DFT results

crystal  symmetry  case  theory  remark  solute-vacancy binding energy (positive if they attract) [eV]
hexagonal TaN  P-6m2  vacancy-mediated Ag diffusion, on the N sublattice, in a pair with one N vacancy  optB86b-vdW on r2SCAN geometries  not checked against measurements; may not be converged with the cell's size; the host rearranges differently round the pair and the lone vacancy  1.03